First-principles data

TiAl8(001) slab [#139], slab thickness = 7.8 Å by r2SCAN => work function 4.30 eV
SrMg2PtGa, (100) film, about 9 Å thick, with silicon in place of the outermost gallium by PBEsol (remark: doubtful) => electronic density of states near the Fermi level (within about 0.2 eV) 0.621 states/eV per atom
HfRhPtAl [#119], substitutional Ga on the Al site (Ga_{Al}), 1 in every 8 substituted by r2SCAN => electronic density of states near the Fermi level (within about 0.4 eV) 0.288 states/eV per atom
CaRuO4 [#141], substitutional Ir on the Ru site (Ir_{Ru}), 1 in every 8 substituted by PBEsol => net magnetic moment of the simulation cell (spin only) 1 μB, largest atomic spin magnetic moment 0.794 μB